First-principles data

Calculations on BaPdGaGe2 in Fmm2, No. 42 with DFT (PBEsol) yield a density of states within about 0.4 eV of the Fermi level of 0.370 states/eV per atom.